DFT results

r²SCAN predicts that WMoSn (space group I4/mmm, no. 139) has a Vzz at the Sn nucleus of -6.69 ×10²¹ V/m² and a tin electric field gradient (EFG) asymmetry parameter of 0.00.